Within HSE06 on r2SCAN geometries, an O atom (bonded to 1 In, 1 Ga and 2 Zn; 2.95 Å from the defect) at an O vacancy holding two H (charge +2; as one H on metal and a hydroxyl; the missing O was bonded to 4 In; nearest metals In at 2.3 Å, In at 2.3 Å, In at 2.3 Å, In at 2.6 Å and Ga at 3.6 Å) in reduced-density amorphous InGaZnO4 (ρ = 5.53 g cm⁻³) (remark: such values missed their lab check; a learned potential made the glass) is found to have a ¹⁷O quadrupolar coupling constant C_Q of 4.11 MHz.
Within r2SCAN on r2SCAN+rVV10 geometries, a surface Ru atom (bonded to 9 Ru, and to Mo of the adsorbate; 0.1 Å above the adsorbate-free surface's top heavy atom) beside the adsorbed product of the step MoO2Cl2 → MoOCl2* + O* on clean Ru(0001) (surface coverage 0.99 nm⁻²) (remark: the product may have lower forms) is found to have a ground-state partial charge on Ru from Bader analysis of -0.21 e and a Bader charge on Ru in the core-hole state, including the charge of the hole of -0.49 e.
Within scalar-relativistic MP2, the isolated neutral Nb–Pd diatomic system (lowest electronic state found, relative to the separated-atom limit) (remark: not checked against measurements) is found to have an interaction energy ΔE_int at 0.45 Å of 3743.6 eV, an interaction energy ΔE_int at 0.5 Å of 2726.0 eV, an interaction energy ΔE_int at 0.7 Å of 923.4 eV, an interaction energy ΔE_int at 0.8 Å of 541.8 eV, an interaction energy ΔE_int at 0.9 Å of 318.5 eV and an interaction energy ΔE_int at 1 Å of 191.0 eV.
Hf0.5Zr0.5O2 (polar orthorhombic Pca2₁) doped with Mg on 3.12% of the cation sublattice and charge-balanced by vacancies on 1.56% of O sites ((001) film, εxx = εyy = -3%, single SQS cell (Zr16Hf15MgO63)) was studied in r2SCAN+rVV10 (remark: not checked against measurements), where its unit-cell dimension a equals 5.084 Å, its lattice constant b equals 4.887 Å and its c lattice parameter equals 5.180 Å.
Within r²SCAN, Al on Sc's site at the superlattice intrinsic stacking fault on (111) in Al3Sc (Pm-3m) (with a shift of 1/3[-1-12]) is found to have a Bader charge on Al at the site closest to the fault plane of 0.08 e, a nearest-neighbor distance of Al on the site nearest the fault plane of 2.797 Å, a Bader charge of Al far from the fault of 0.18 e, a nearest-neighbor distance of Al far from the fault of 2.84 Å and a relaxation volume at a bulk-like site far from the fault plane of -0.9 Å³.
Within r2SCAN-D4//ωB97X-D3(BJ), the dissociative attachment of a free electron to SiF2ClI (gas phase, products SiF2I⁻ and Cl) (remark: not checked against measurements) is found to have a thermochemical reaction threshold ΔE(0 K) of 2.00 eV.
the gas-phase dissociative electron attachment e⁻ + AlMe(OMe)2 → AlMe(OMe) + OCH3⁻ was studied in B2GP-PLYP-D3(BJ)//ωB97X-D3(BJ) (remark: not checked against measurements), where its thermochemical reaction threshold ΔE(0 K) equals 3.43 eV.
gaseous Pd(OH) (name: hydroxopalladium) was studied in ωB97M-V//ωB97X-D3(BJ), where its contribution of palladium 4d atomic orbitals to the molecular orbital holding the excess electron in the relaxed anion equals 56 %, its contribution of palladium 5s atomic orbitals to the molecular orbital holding the excess electron in the relaxed anion equals 20 %, its contribution of oxygen 2p atomic orbitals to the molecular orbital holding the excess electron in the relaxed anion equals 13 %, its portion of the geometry-optimised anion's extra-electron orbital falling outside the shells occupied in the free atoms equals 11 % and its rms radius of the anion orbital holding the extra electron after geometry relaxation equals 1.6 Å.
interstitial O at the asymmetric 40.5° grain boundary (5 -14 3)/(-5 -13 6) (Σ23) in bcc Mo (site ranked 17 of 86 from the most stable by a learned potential, 0.66 solute atoms per nm²) was studied in r²SCAN, where its minimum O-Mo internuclear distance equals 2.01 Å, its net Bader charge of the O solute atom equals -1.27 e and its oxygen solute atomic volume from Voronoi tessellation equals 10.9 Å³.
Si in place of Hf at the head-to-tail 90° domain wall on (011) in polar orthorhombic (Pca21) Hf0.5Zr0.5O2 (a twin that exchanges b and c, by the operation (a,c,b), cations ordered in planes that alternate along a, charge 0, defect at (0, 0, 0) of the non-polar parent's cell, one defect per 75 Å² of wall) was studied in r2SCAN on r2SCAN+rVV10 geometries (remark: not checked against measurements), where its absolute value of the defect energy difference between the two domains equals 0.001 eV.
Within r2SCAN on HSE06 geometries, As on Si's site next to C on Si's site in alpha-quartz SiO2 (P3221) (charge 0, spin 1/2, about C1 symmetry, nucleus: As with 4 O at 1.73 to 1.90 Å, part of the defect and with the most spin) (remark: this charge is never the stable one) is found to have an eQV_zz/h at the ⁷⁵As nucleus of -89.5 MHz and a ∫(ρ↑ − ρ↓) dV over the atom's Voronoi cell of 0.366 electrons.
The etch step (*Si)2(*SiH)SiF + H2O(g) → (*Si)2SiF(OH) + *SiH2 (H2O breaking the Si-Si dimer bond) on mono-H-terminated Si(100)-(2×1) (one H bonded to each dimer atom) (cell area 1.18 nm²) was studied in r2SCAN+rVV10 (remark: not checked against measurements), where its E_ads of the reactant prior to reaction (more negative = stronger binding) equals -0.29 eV and its ΔE from the separated reactants to the product equals -1.15 eV.